Simulation summary

r2SCAN on HSE06 geometries run on monoclinic hafnium(IV) oxide [P21/c], Zr(Hf)–H(i), charge 0, spin 1/2, about C1 symmetry, nucleus: O with 3 Hf at 2.13 to 2.26 Å and 1 Zr at 2.17 Å, 2.17 Å from the atom with the most spin (remark: this charge is never the stable one; the sign means little, as η is near 1) finished: ¹⁷O CQ = 0.48 MHz